Computed values

low-density a-InGaZnO4 containing one V_O, ρ = 5.53 g cm⁻³, mean over sites, Fermi level at the conduction band minimum, against ½O2; HSE06 (relaxed in HSE06) (remark: a learned potential made the glass; not checked against measurements; some of its traps are shallow in r2SCAN, and may ionise in a larger cell); E_f (q = 0) 3.36 eV
CHC on Ir(111); optB88-vdW//rev-vdW-DF2 (remark: the same calculation in rev-vdW-DF2 missed its lab check); ΔE_form (ref. CH4(g) and H2(g)) 2.62 eV